Relaxed structures from a DFT study of the etch step (*Ge)(*GeH)2Ge(OCH3) + H2O(g) → (*Ge)(*GeH)Ge(OCH3)(OH) + *GeH2 (H2O breaking the Ge-Ge chain bond) on Ge(110), with one H on each top Ge atom

They can include metastable forms, forms that only their symmetry keeps from distorting, and reference structures, such as a clean host or a free molecule. Many lattices were held, and may come from another functional. Learned potentials proposed many of the starting structures, and made any amorphous part.

A slab (1 C, 60 Ge, 26 H and 1 O atoms), relaxed in r2SCAN+rVV10 with the first 24 atoms held:
88
Lattice="11.9997 0 0 0 11.3135 0 0 0 25" pbc="T T F"
H 2 0.518 6
H 6 0.518 6
H 10 0.518 6
H 0 3.724 6
H 4 3.724 6
H 8 3.724 6
H 2 6.175 6
H 6 6.175 6
H 10 6.175 6
H 0 9.381 6
H 4 9.381 6
H 8 9.381 6
Ge 2 1.414 7.253
Ge 6 1.414 7.253
Ge 10 1.414 7.253
Ge 0 2.828 7.253
Ge 4 2.828 7.253
Ge 8 2.828 7.253
Ge 2 7.071 7.253
Ge 6 7.071 7.253
Ge 10 7.071 7.253
Ge 0 8.485 7.253
Ge 4 8.485 7.253
Ge 8 8.485 7.253
Ge 2.001 0 9.238
Ge 10 0.002 9.239
Ge 3.997 4.245 9.24
Ge 7.997 4.245 9.24
Ge 11.998 4.242 9.239
Ge 1.997 5.658 9.237
Ge 5.998 5.659 9.241
Ge 9.999 5.657 9.238
Ge 0 9.9 9.241
Ge 4 9.897 9.241
Ge 8.005 9.896 9.242
Ge 6.003 11.308 9.227
Ge 2.002 1.415 11.236
Ge 6.002 1.416 11.212
Ge 9.999 1.415 11.238
Ge 0 2.831 11.24
Ge 4.002 2.833 11.239
Ge 8 2.835 11.242
Ge 1.997 7.067 11.235
Ge 5.999 7.072 11.24
Ge 10 7.066 11.237
Ge 3.996 8.487 11.243
Ge 8.002 8.487 11.244
Ge 11.998 8.488 11.241
Ge 2.003 0.002 13.234
Ge 10.002 0.005 13.238
Ge 4.002 4.246 13.241
Ge 7.996 4.246 13.245
Ge 11.998 4.239 13.242
Ge 1.997 5.655 13.234
Ge 5.999 5.669 13.248
Ge 10.001 5.658 13.239
Ge 0.002 9.9 13.242
Ge 3.999 9.897 13.244
Ge 8.008 9.897 13.245
Ge 6.004 11.301 13.19
Ge 5.996 1.424 15.142
Ge 1.992 1.424 15.218
Ge 9.997 1.425 15.224
Ge 3.988 2.815 15.224
Ge 8.003 2.819 15.233
Ge 11.995 2.813 15.224
Ge 2.005 7.083 15.209
Ge 6.001 7.103 15.226
Ge 9.994 7.087 15.216
Ge 0.001 8.465 15.215
Ge 3.997 8.482 15.232
Ge 8.001 8.486 15.236
O 5.982 0.184 16.459
H 1.995 0.516 16.473
H 10.001 0.516 16.478
H 0.001 3.718 16.481
H 4 3.723 16.48
H 8.004 3.729 16.488
H 1.999 6.171 16.463
H 6 6.189 16.478
H 10.005 6.174 16.469
H 0.006 9.369 16.474
H 3.97 9.379 16.49
H 8.02 9.388 16.491
C 5.773 0.629 17.79
H 4.767 1.05 17.924
H 6.51 1.385 18.092
H 5.878 11.075 18.448

A slab (1 C, 60 Ge, 26 H and 1 O atoms), relaxed in r2SCAN+rVV10 with the first 24 atoms held:
88
Lattice="11.9997 0 0 0 11.3135 0 0 0 25" pbc="T T F"
H 2 0.518 6
H 6 0.518 6
H 10 0.518 6
H 0 3.724 6
H 4 3.724 6
H 8 3.724 6
H 2 6.175 6
H 6 6.175 6
H 10 6.175 6
H 0 9.381 6
H 4 9.381 6
H 8 9.381 6
Ge 2 1.414 7.253
Ge 6 1.414 7.253
Ge 10 1.414 7.253
Ge 0 2.828 7.253
Ge 4 2.828 7.253
Ge 8 2.828 7.253
Ge 2 7.071 7.253
Ge 6 7.071 7.253
Ge 10 7.071 7.253
Ge 0 8.485 7.253
Ge 4 8.485 7.253
Ge 8 8.485 7.253
Ge 2.001 0 9.238
Ge 10.001 0.001 9.238
Ge -0.001 4.242 9.239
Ge 3.998 4.244 9.24
Ge 7.999 4.244 9.239
Ge 1.998 5.657 9.237
Ge 5.999 5.658 9.239
Ge 10 5.657 9.237
Ge 0.001 9.9 9.24
Ge 4 9.897 9.241
Ge 8.003 9.898 9.241
Ge 6.002 11.31 9.23
Ge 2.002 1.413 11.237
Ge 6.001 1.416 11.218
Ge 10 1.414 11.236
Ge 0.001 2.83 11.239
Ge 4.001 2.833 11.241
Ge 8 2.834 11.24
Ge 1.999 7.067 11.235
Ge 6 7.07 11.238
Ge 10.001 7.068 11.235
Ge 0 8.488 11.24
Ge 3.998 8.486 11.242
Ge 8.002 8.487 11.243
Ge 2.002 0.002 13.237
Ge 10.001 0.003 13.236
Ge 0.002 4.239 13.239
Ge 4.004 4.247 13.242
Ge 7.998 4.249 13.238
Ge 1.999 5.658 13.234
Ge 6.001 5.669 13.245
Ge 10.004 5.658 13.234
Ge 0.002 9.899 13.242
Ge 3.997 9.895 13.244
Ge 8.005 9.898 13.244
Ge 6 11.301 13.199
Ge 6.004 1.43 15.15
Ge 2.001 1.423 15.222
Ge 10.005 1.427 15.217
Ge 0.005 2.813 15.22
Ge 3.993 2.821 15.23
Ge 8.012 2.822 15.222
Ge 2.005 7.084 15.212
Ge 6.001 7.1 15.224
Ge 9.996 7.083 15.212
Ge 0 8.464 15.216
Ge 3.999 8.482 15.234
Ge 8.005 8.482 15.232
O 6.01 0.206 16.482
H 1.995 0.516 16.478
H 10 0.52 16.474
H 0.002 3.719 16.477
H 3.991 3.733 16.484
H 8.006 3.73 16.478
H 1.997 6.17 16.464
H 6.002 6.182 16.473
H 10.005 6.17 16.465
H 0 9.369 16.474
H 3.98 9.386 16.488
H 8.026 9.382 16.488
C 6.187 0.676 17.809
H 7.183 1.116 17.953
H 5.432 1.424 18.087
H 6.087 11.132 18.48

A slab (1 C, 60 Ge, 26 H and 1 O atoms), relaxed in r2SCAN+rVV10 with the first 24 atoms held:
88
Lattice="11.9997 0 0 0 11.3135 0 0 0 25" pbc="T T F"
H 2 0.518 6
H 6 0.518 6
H 10 0.518 6
H 0 3.724 6
H 4 3.724 6
H 8 3.724 6
H 2 6.175 6
H 6 6.175 6
H 10 6.175 6
H 0 9.381 6
H 4 9.381 6
H 8 9.381 6
Ge 2 1.414 7.253
Ge 6 1.414 7.253
Ge 10 1.414 7.253
Ge 0 2.828 7.253
Ge 4 2.828 7.253
Ge 8 2.828 7.253
Ge 2 7.071 7.253
Ge 6 7.071 7.253
Ge 10 7.071 7.253
Ge 0 8.485 7.253
Ge 4 8.485 7.253
Ge 8 8.485 7.253
Ge 2.001 0 9.239
Ge 10 0.001 9.239
Ge 0 4.242 9.239
Ge 3.999 4.244 9.24
Ge 8 4.245 9.24
Ge 1.999 5.657 9.238
Ge 5.999 5.658 9.24
Ge 10.001 5.657 9.238
Ge 0 9.899 9.241
Ge 3.999 9.896 9.241
Ge 8.002 9.897 9.242
Ge 6.001 11.308 9.229
Ge 2.001 1.412 11.237
Ge 6.001 1.415 11.215
Ge 10 1.413 11.238
Ge 0.001 2.83 11.24
Ge 4.001 2.832 11.24
Ge 8 2.833 11.24
Ge 1.997 7.068 11.236
Ge 5.999 7.07 11.24
Ge 10 7.067 11.237
Ge -0.001 8.489 11.241
Ge 3.996 8.486 11.243
Ge 8.001 8.486 11.243
Ge 2.002 0.004 13.238
Ge 10.001 0.001 13.237
Ge 0.002 4.239 13.24
Ge 4.001 4.247 13.241
Ge 7.998 4.248 13.24
Ge 1.998 5.66 13.237
Ge 5.999 5.667 13.247
Ge 10.004 5.657 13.237
Ge 0.002 9.901 13.242
Ge 3.996 9.897 13.243
Ge 8.005 9.895 13.243
Ge 6.001 11.3 13.196
Ge 6.004 1.43 15.145
Ge 2.002 1.424 15.223
Ge 10.005 1.424 15.218
Ge 0.004 2.812 15.221
Ge 3.994 2.822 15.227
Ge 8.012 2.82 15.224
Ge 2.005 7.089 15.214
Ge 5.998 7.098 15.226
Ge 9.997 7.084 15.213
Ge -0.001 8.468 15.217
Ge 3.999 8.485 15.233
Ge 8.002 8.479 15.231
O 6.007 0.213 16.485
H 1.998 0.516 16.478
H 10.001 0.518 16.476
H 0 3.716 16.479
H 3.992 3.735 16.48
H 8.007 3.725 16.482
H 1.998 6.174 16.466
H 5.997 6.183 16.476
H 10.007 6.172 16.467
H 3.985 9.388 16.487
H 8.023 9.383 16.483
H 11.996 9.373 16.475
C 6.151 0.704 17.809
H 7.148 1.135 17.976
H 5.398 1.469 18.049
H 6.017 11.177 18.494

A slab (1 C, 60 Ge, 26 H and 1 O atoms), relaxed in r2SCAN+rVV10 with the first 24 atoms held:
88
Lattice="11.9997 0 0 0 11.3135 0 0 0 27.5" pbc="T T F"
H 2 0.518 6
H 6 0.518 6
H 10 0.518 6
H 0 3.724 6
H 4 3.724 6
H 8 3.724 6
H 2 6.175 6
H 6 6.175 6
H 10 6.175 6
H 0 9.381 6
H 4 9.381 6
H 8 9.381 6
Ge 2 1.414 7.253
Ge 6 1.414 7.253
Ge 10 1.414 7.253
Ge 0 2.828 7.253
Ge 4 2.828 7.253
Ge 8 2.828 7.253
Ge 2 7.071 7.253
Ge 6 7.071 7.253
Ge 10 7.071 7.253
Ge 0 8.485 7.253
Ge 4 8.485 7.253
Ge 8 8.485 7.253
Ge 2.003 0 9.238
Ge 10.002 0 9.238
Ge 3.995 4.243 9.237
Ge 7.997 4.245 9.236
Ge 11.996 4.242 9.237
Ge 1.996 5.656 9.237
Ge 5.996 5.656 9.238
Ge 9.998 5.657 9.237
Ge 0.002 9.901 9.236
Ge 4 9.897 9.239
Ge 8.005 9.898 9.239
Ge 6.003 11.307 9.228
Ge 2.002 1.409 11.237
Ge 6.001 1.41 11.215
Ge 10 1.409 11.237
Ge 0.001 2.826 11.232
Ge 4.001 2.828 11.233
Ge 8 2.828 11.23
Ge 1.999 7.065 11.233
Ge 6.001 7.067 11.236
Ge 10.004 7.066 11.233
Ge 0.001 8.488 11.232
Ge 3.999 8.482 11.235
Ge 8.004 8.483 11.236
Ge 0.001 4.233 13.234
Ge 4.003 4.242 13.233
Ge 8 4.241 13.229
Ge 1.998 5.654 13.232
Ge 6.001 5.661 13.24
Ge 10.004 5.653 13.231
Ge 0.002 9.893 13.238
Ge 3.998 9.887 13.239
Ge 8.007 9.888 13.242
Ge 2.004 11.31 13.237
Ge 6.002 11.292 13.194
Ge 10.002 11.311 13.238
Ge 6.008 1.428 15.139
Ge 2.007 1.423 15.219
Ge 10.008 1.424 15.22
Ge 0.009 2.81 15.217
Ge 3.999 2.818 15.216
Ge 8.016 2.819 15.213
Ge 2.007 7.078 15.211
Ge 6.002 7.088 15.222
Ge 9.998 7.075 15.21
Ge 0.002 8.457 15.211
Ge 4.002 8.473 15.228
Ge 8.005 8.471 15.228
O 6.007 0.212 16.479
H 2.004 0.518 16.476
H 10.001 0.519 16.478
H 0.007 3.718 16.472
H 4.002 3.727 16.463
H 8.006 3.729 16.46
H 2 6.166 16.464
H 6.002 6.171 16.472
H 10.006 6.162 16.463
H 0.001 9.363 16.469
H 3.984 9.378 16.481
H 8.025 9.373 16.483
C 6.175 0.689 17.804
H 7.161 1.153 17.948
H 5.403 1.422 18.079
H 6.094 11.145 18.478

A slab (1 C, 60 Ge, 28 H and 2 O atoms), relaxed in r2SCAN+rVV10 with the first 24 atoms held:
91
Lattice="11.9997 0 0 0 11.3135 0 0 0 27.5" pbc="T T F"
H 2 0.518 6
H 6 0.518 6
H 10 0.518 6
H 0 3.724 6
H 4 3.724 6
H 8 3.724 6
H 2 6.175 6
H 6 6.175 6
H 10 6.175 6
H 0 9.381 6
H 4 9.381 6
H 8 9.381 6
Ge 2 1.414 7.253
Ge 6 1.414 7.253
Ge 10 1.414 7.253
Ge 0 2.828 7.253
Ge 4 2.828 7.253
Ge 8 2.828 7.253
Ge 2 7.071 7.253
Ge 6 7.071 7.253
Ge 10 7.071 7.253
Ge 0 8.485 7.253
Ge 4 8.485 7.253
Ge 8 8.485 7.253
Ge 9.999 -0.001 9.237
Ge -0.001 4.245 9.235
Ge 4.001 4.245 9.237
Ge 7.998 4.244 9.238
Ge 2 5.657 9.238
Ge 5.999 5.658 9.239
Ge 9.998 5.657 9.238
Ge 0 9.9 9.236
Ge 4 9.899 9.237
Ge 8 9.897 9.24
Ge 2.001 11.311 9.235
Ge 6 11.31 9.234
Ge 2.001 1.41 11.228
Ge 5.996 1.411 11.228
Ge 10.001 1.412 11.232
Ge 0.001 2.829 11.228
Ge 3.998 2.831 11.234
Ge 7.998 2.826 11.233
Ge 2.001 7.067 11.235
Ge 5.998 7.064 11.242
Ge 9.997 7.066 11.236
Ge -0.001 8.483 11.231
Ge 4 8.486 11.235
Ge 7.998 8.484 11.24
Ge 2 0.002 13.225
Ge 0.004 4.244 13.222
Ge 7.994 4.237 13.235
Ge 2.005 5.654 13.233
Ge 5.989 5.651 13.246
Ge 10 5.652 13.232
Ge 0.004 9.892 13.232
Ge 3.994 9.892 13.241
Ge 8.001 9.895 13.242
Ge 5.995 11.304 13.223
Ge 10.003 11.309 13.226
Ge 3.997 4.22 13.251
Ge 1.994 1.421 15.207
Ge 6.008 1.439 15.186
Ge 10.025 1.428 15.198
Ge 0.012 2.824 15.2
Ge 8.026 2.813 15.222
Ge 2.001 7.076 15.215
Ge 5.996 7.085 15.224
Ge 9.998 7.078 15.21
Ge 0 8.462 15.21
Ge 3.994 8.472 15.226
Ge 8 8.468 15.221
Ge 3.988 2.813 15.26
H 1.923 0.472 16.428
H 10.051 0.52 16.453
H 0.007 3.718 16.464
H 3.988 3.738 16.487
H 8.03 3.715 16.473
H 1.994 6.169 16.471
H 5.999 6.174 16.477
H 10.003 6.169 16.464
H 3.98 9.377 16.481
H 8.024 9.362 16.483
H 11.995 9.367 16.467
O 5.972 0.268 16.591
H 7.915 0.356 17.363
H 4.487 0.676 17.625
C 6.874 0.48 17.679
H 6.743 1.473 18.124
H 3.119 0.689 18.324
O 3.946 1.176 18.264
H 6.648 11.044 18.441

A slab (1 C, 60 Ge, 28 H and 2 O atoms), relaxed in r2SCAN+rVV10 with the first 24 atoms held:
91
Lattice="11.9997 0 0 0 11.3135 0 0 0 27.5" pbc="T T F"
H 2 0.518 6
H 6 0.518 6
H 10 0.518 6
H 0 3.724 6
H 4 3.724 6
H 8 3.724 6
H 2 6.175 6
H 6 6.175 6
H 10 6.175 6
H 0 9.381 6
H 4 9.381 6
H 8 9.381 6
Ge 2 1.414 7.253
Ge 6 1.414 7.253
Ge 10 1.414 7.253
Ge 0 2.828 7.253
Ge 4 2.828 7.253
Ge 8 2.828 7.253
Ge 2 7.071 7.253
Ge 6 7.071 7.253
Ge 10 7.071 7.253
Ge 0 8.485 7.253
Ge 4 8.485 7.253
Ge 8 8.485 7.253
Ge 5.999 -0.001 9.244
Ge 9.992 0.006 9.236
Ge 0.005 4.235 9.234
Ge 4.004 4.238 9.247
Ge 7.996 4.243 9.242
Ge 10.007 5.648 9.228
Ge 2 5.657 9.238
Ge 5.999 5.66 9.238
Ge 4.001 9.902 9.234
Ge 8.001 9.897 9.246
Ge 11.988 9.91 9.23
Ge 2 11.306 9.236
Ge 2.004 1.393 11.236
Ge 9.993 1.403 11.242
Ge 0.008 2.808 11.22
Ge 3.993 2.816 11.246
Ge 7.996 2.818 11.236
Ge 1.971 7.112 11.203
Ge 6.002 7.082 11.226
Ge 10.007 7.053 11.222
Ge 3.992 8.491 11.228
Ge 8.019 8.472 11.24
Ge 11.981 8.524 11.237
Ge 6.005 1.401 11.257
Ge 0.018 4.226 13.196
Ge 7.956 4.221 13.237
Ge 3.95 4.301 13.183
Ge 10.003 5.588 13.179
Ge 1.964 5.717 13.185
Ge 5.972 5.657 13.204
Ge 0.004 9.945 13.246
Ge 3.997 9.881 13.243
Ge 6.036 11.219 13.207
Ge 2.032 0.033 13.274
Ge 9.984 0.016 13.261
Ge 8.05 9.818 13.285
Ge 2.023 1.487 15.25
Ge 9.983 1.472 15.223
Ge 11.989 2.824 15.18
Ge 5.996 7.029 15.209
Ge 10.051 6.97 15.151
Ge 1.967 7.12 15.195
Ge 8.052 8.321 15.239
Ge 4.01 8.44 15.211
Ge 11.963 8.478 15.183
Ge 7.961 2.859 15.275
Ge 6.362 0.989 15.369
Ge 3.622 3.307 15.364
H 4.969 3.183 16.075
H 2.864 4.396 16.141
O 7.421 11.114 16.221
O 4.905 0.865 16.433
H 11.991 3.753 16.421
H 5.945 6.095 16.444
H 10.124 6.067 16.408
H 2.016 0.607 16.519
H 10.092 0.589 16.486
H 7.961 3.782 16.509
H 1.911 6.245 16.468
H 4.024 9.342 16.482
H 11.906 9.342 16.469
H 8.179 8.978 16.619
H 4.773 11.235 16.611
C 7.613 0.013 17.612
H 7.89 1.054 17.836
H 8.431 10.679 17.942
H 6.713 11.082 18.186

A slab (1 C, 60 Ge, 28 H and 2 O atoms), relaxed in r2SCAN+rVV10 with the first 24 atoms held:
91
Lattice="11.9997 0 0 0 11.3135 0 0 0 27.5" pbc="T T F"
H 2 0.518 6
H 6 0.518 6
H 10 0.518 6
H 0 3.724 6
H 4 3.724 6
H 8 3.724 6
H 2 6.175 6
H 6 6.175 6
H 10 6.175 6
H 0 9.381 6
H 4 9.381 6
H 8 9.381 6
Ge 2 1.414 7.253
Ge 6 1.414 7.253
Ge 10 1.414 7.253
Ge 0 2.828 7.253
Ge 4 2.828 7.253
Ge 8 2.828 7.253
Ge 2 7.071 7.253
Ge 6 7.071 7.253
Ge 10 7.071 7.253
Ge 0 8.485 7.253
Ge 4 8.485 7.253
Ge 8 8.485 7.253
Ge 9.999 -0.001 9.235
Ge 3.998 4.245 9.237
Ge 7.996 4.242 9.24
Ge 11.998 4.245 9.234
Ge 1.998 5.658 9.238
Ge 5.998 5.657 9.239
Ge 9.997 5.656 9.237
Ge 0 9.901 9.236
Ge 4.002 9.898 9.239
Ge 8 9.9 9.237
Ge 2.002 11.312 9.236
Ge 6.001 11.312 9.235
Ge 2.003 1.412 11.23
Ge 6.004 1.41 11.23
Ge 10 1.409 11.23
Ge 0 2.826 11.225
Ge 4.004 2.829 11.234
Ge 8.001 2.829 11.239
Ge 2.003 7.069 11.234
Ge 6.002 7.064 11.241
Ge 9.998 7.067 11.233
Ge 0 8.484 11.23
Ge 4.003 8.486 11.239
Ge 8 8.486 11.235
Ge 10.003 0 13.228
Ge 0.001 4.243 13.217
Ge 4.004 4.24 13.234
Ge 2.001 5.656 13.231
Ge 6.008 5.656 13.246
Ge 10 5.653 13.23
Ge 0 9.892 13.231
Ge 3.999 9.895 13.244
Ge 8.007 9.891 13.241
Ge 1.999 11.311 13.225
Ge 6.005 11.301 13.224
Ge 8.003 4.228 13.251
Ge 1.978 1.427 15.2
Ge 5.996 1.441 15.183
Ge 10.014 1.417 15.212
Ge 3.976 2.815 15.219
Ge 8.02 2.808 15.247
Ge 11.992 2.825 15.196
Ge 2.004 7.077 15.213
Ge 6.002 7.086 15.227
Ge 10.005 7.072 15.213
Ge 0.004 8.462 15.209
Ge 3.999 8.471 15.226
Ge 8.009 8.464 15.222
H 10.068 0.496 16.45
H 1.956 0.519 16.456
H -0.001 3.726 16.456
H 3.973 3.719 16.469
H 8.021 3.713 16.494
H 1.996 6.166 16.467
H 6.002 6.176 16.48
H 10.013 6.164 16.468
H 0.002 9.368 16.467
H 3.976 9.371 16.484
H 8.026 9.368 16.48
O 6.006 0.276 16.589
H 4.12 0.555 17.453
H 7.577 0.213 17.634
C 5.184 0.586 17.716
H 5.425 1.57 18.138
O 8.155 0.414 18.391
H 8.839 11.053 18.366
H 5.381 11.145 18.48

A slab (1 C, 60 Ge, 28 H and 2 O atoms), relaxed in r2SCAN+rVV10 with the first 24 atoms held:
91
Lattice="11.9997 0 0 0 11.3135 0 0 0 27.5" pbc="T T F"
H 2 0.518 6
H 6 0.518 6
H 10 0.518 6
H 0 3.724 6
H 4 3.724 6
H 8 3.724 6
H 2 6.175 6
H 6 6.175 6
H 10 6.175 6
H 0 9.381 6
H 4 9.381 6
H 8 9.381 6
Ge 2 1.414 7.253
Ge 6 1.414 7.253
Ge 10 1.414 7.253
Ge 0 2.828 7.253
Ge 4 2.828 7.253
Ge 8 2.828 7.253
Ge 2 7.071 7.253
Ge 6 7.071 7.253
Ge 10 7.071 7.253
Ge 0 8.485 7.253
Ge 4 8.485 7.253
Ge 8 8.485 7.253
Ge 2.001 0 9.238
Ge 10 0 9.238
Ge 3.996 4.245 9.236
Ge 7.997 4.245 9.235
Ge 11.996 4.244 9.237
Ge 1.996 5.658 9.238
Ge 5.997 5.658 9.239
Ge 9.997 5.658 9.238
Ge 0.001 9.901 9.236
Ge 3.999 9.898 9.239
Ge 8.003 9.897 9.24
Ge 6.001 11.307 9.228
Ge 2 1.409 11.237
Ge 6 1.412 11.214
Ge 9.999 1.408 11.237
Ge 0 2.826 11.231
Ge 4 2.827 11.23
Ge 8 2.828 11.229
Ge 2 7.067 11.235
Ge 6 7.068 11.239
Ge 10 7.067 11.235
Ge 0 8.486 11.232
Ge 3.998 8.486 11.239
Ge 8.001 8.486 11.241
Ge 0 4.234 13.233
Ge 4 4.235 13.232
Ge 8 4.234 13.232
Ge 1.998 5.651 13.231
Ge 6 5.653 13.239
Ge 10.001 5.651 13.231
Ge 3.999 9.895 13.243
Ge 7.999 9.896 13.244
Ge 11.998 9.89 13.237
Ge 1.999 11.309 13.237
Ge 5.999 11.31 13.203
Ge 10 11.31 13.237
Ge 1.996 1.418 15.22
Ge 6.002 1.429 15.17
Ge 10.005 1.42 15.218
Ge 0.001 2.811 15.215
Ge 3.986 2.814 15.22
Ge 8.017 2.817 15.222
Ge 2.001 7.074 15.211
Ge 5.996 7.094 15.212
Ge 9.992 7.076 15.21
Ge 3.991 8.477 15.229
Ge 8.001 8.476 15.23
Ge 11.997 8.456 15.213
O 5.99 0.163 16.454
H 1.996 0.514 16.478
H 10.006 0.514 16.475
H 0.001 3.717 16.472
H 3.942 3.747 16.451
H 8.046 3.744 16.454
H 1.998 6.165 16.466
H 5.999 6.179 16.471
H 9.999 6.166 16.466
H -0.001 9.36 16.471
H 3.976 9.37 16.491
H 8.017 9.368 16.491
C 5.93 0.577 17.815
H 5.572 4.45 17.765
H 5.035 1.177 18.022
H 6.806 1.172 18.099
H 5.898 10.986 18.428
O 6.001 3.947 18.466
H 6.832 4.411 18.61

A slab (1 C, 60 Ge, 28 H and 2 O atoms), relaxed in r2SCAN+rVV10 with the first 24 atoms held:
91
Lattice="11.9997 0 0 0 11.3135 0 0 0 27.5" pbc="T T F"
H 2 0.518 6
H 6 0.518 6
H 10 0.518 6
H 0 3.724 6
H 4 3.724 6
H 8 3.724 6
H 2 6.175 6
H 6 6.175 6
H 10 6.175 6
H 0 9.381 6
H 4 9.381 6
H 8 9.381 6
Ge 2 1.414 7.253
Ge 6 1.414 7.253
Ge 10 1.414 7.253
Ge 0 2.828 7.253
Ge 4 2.828 7.253
Ge 8 2.828 7.253
Ge 2 7.071 7.253
Ge 6 7.071 7.253
Ge 10 7.071 7.253
Ge 0 8.485 7.253
Ge 4 8.485 7.253
Ge 8 8.485 7.253
Ge 2.002 0 9.237
Ge 10.001 0.001 9.239
Ge 4 4.246 9.235
Ge 7.999 4.245 9.237
Ge 11.998 4.243 9.236
Ge 1.998 5.657 9.237
Ge 6 5.658 9.24
Ge 10 5.657 9.238
Ge 0.001 9.902 9.236
Ge 4.001 9.898 9.238
Ge 8.005 9.897 9.24
Ge 6.003 11.307 9.23
Ge 2.001 1.408 11.234
Ge 6 1.409 11.218
Ge 10 1.41 11.238
Ge 0.001 2.826 11.23
Ge 4 2.827 11.227
Ge 7.999 2.828 11.232
Ge 1.998 7.069 11.232
Ge 6.001 7.068 11.239
Ge 10.003 7.066 11.236
Ge 0 8.49 11.235
Ge 3.999 8.484 11.236
Ge 8.004 8.484 11.239
Ge 2.004 0.01 13.24
Ge 10.002 -0.001 13.24
Ge 0.002 4.235 13.232
Ge 4 4.238 13.226
Ge 7.997 4.238 13.235
Ge 1.999 5.653 13.227
Ge 5.998 5.659 13.242
Ge 10.002 5.65 13.233
Ge 0.006 9.899 13.239
Ge 3.991 9.89 13.241
Ge 8.007 9.891 13.241
Ge 5.998 11.29 13.198
Ge 5.99 1.424 15.147
Ge 2.006 1.423 15.232
Ge 9.999 1.426 15.222
Ge 0.004 2.805 15.213
Ge 3.991 2.825 15.215
Ge 8.002 2.814 15.221
Ge 2.008 7.077 15.207
Ge 6.001 7.09 15.223
Ge 9.997 7.078 15.21
Ge 0.003 8.458 15.211
Ge 4 8.475 15.23
Ge 8.003 8.474 15.226
H 4.017 3.757 16.442
O 5.966 0.218 16.492
H 2.003 0.485 16.46
H 10.011 0.523 16.482
H 7.999 3.725 16.467
H 11.992 3.725 16.466
H 1.997 6.16 16.462
H 6.005 6.18 16.477
H 10.004 6.169 16.465
H 0.005 9.358 16.474
H 3.976 9.375 16.486
H 8.018 9.377 16.481
C 5.794 0.723 17.811
H 4.822 1.218 17.937
H 2.014 3.602 17.967
H 6.587 1.433 18.082
O 2.215 2.769 18.405
H 5.843 11.185 18.496
H 1.362 2.453 18.719

A slab (1 C, 60 Ge, 28 H and 2 O atoms), relaxed in r2SCAN+rVV10 with the first 24 atoms held:
91
Lattice="11.9997 0 0 0 11.3135 0 0 0 27.5" pbc="T T F"
H 2 0.518 6
H 6 0.518 6
H 10 0.518 6
H 0 3.724 6
H 4 3.724 6
H 8 3.724 6
H 2 6.175 6
H 6 6.175 6
H 10 6.175 6
H 0 9.381 6
H 4 9.381 6
H 8 9.381 6
Ge 2 1.414 7.253
Ge 6 1.414 7.253
Ge 10 1.414 7.253
Ge 0 2.828 7.253
Ge 4 2.828 7.253
Ge 8 2.828 7.253
Ge 2 7.071 7.253
Ge 6 7.071 7.253
Ge 10 7.071 7.253
Ge 0 8.485 7.253
Ge 4 8.485 7.253
Ge 8 8.485 7.253
Ge 2.001 -0.001 9.237
Ge 9.998 -0.001 9.235
Ge 3.999 4.245 9.236
Ge 7.998 4.244 9.239
Ge 11.998 4.246 9.234
Ge 1.999 5.658 9.237
Ge 5.999 5.657 9.239
Ge 9.997 5.658 9.238
Ge -0.001 9.901 9.236
Ge 4.001 9.899 9.239
Ge 7.999 9.899 9.238
Ge 6 11.311 9.234
Ge 2 1.411 11.232
Ge 6.002 1.411 11.227
Ge 9.999 1.41 11.23
Ge -0.001 2.828 11.225
Ge 4.002 2.828 11.231
Ge 8 2.83 11.237
Ge 2.001 7.069 11.233
Ge 5.999 7.064 11.242
Ge 9.996 7.066 11.235
Ge 4 8.486 11.238
Ge 7.998 8.485 11.236
Ge 11.998 8.484 11.231
Ge 10.003 0.002 13.228
Ge -0.001 4.244 13.218
Ge 4.003 4.239 13.232
Ge 2 5.655 13.229
Ge 6.005 5.656 13.249
Ge 9.995 5.651 13.23
Ge 3.997 9.894 13.244
Ge 8.008 9.893 13.24
Ge 11.998 9.891 13.233
Ge 1.997 11.31 13.228
Ge 6.003 11.3 13.218
Ge 7.998 4.225 13.252
Ge 1.973 1.428 15.201
Ge 5.986 1.433 15.178
Ge 10.01 1.419 15.211
Ge 3.972 2.815 15.216
Ge 8.01 2.802 15.248
Ge 11.988 2.827 15.197
Ge 2.005 7.075 15.211
Ge 6.001 7.092 15.227
Ge 10 7.072 15.211
Ge 0.002 8.456 15.21
Ge 3.996 8.474 15.227
Ge 8.008 8.471 15.224
H 10.073 0.494 16.446
H 1.954 0.52 16.457
H 3.973 3.719 16.465
H 8.01 3.711 16.491
H 11.996 3.73 16.455
H 1.998 6.163 16.464
H 6.001 6.181 16.481
H 10.007 6.161 16.465
H 0.001 9.361 16.468
H 3.97 9.371 16.487
H 8.029 9.374 16.482
O 5.975 0.257 16.574
H 4.123 0.635 17.475
H 7.567 0.197 17.598
C 5.19 0.593 17.721
H 5.501 1.55 18.158
O 8.143 0.436 18.346
H 8.846 11.094 18.337
H 5.352 11.125 18.467
